Computed values

* Ge2 Ta1 (P6222), (0001) slab, d_slab = 17.9 Å: DFT (PBE) calculated E_gap 0.00 eV; vs experimental value: bulk Ge2 Ta1 (C40, P6222): band gap 0 eV (a metal, no gap)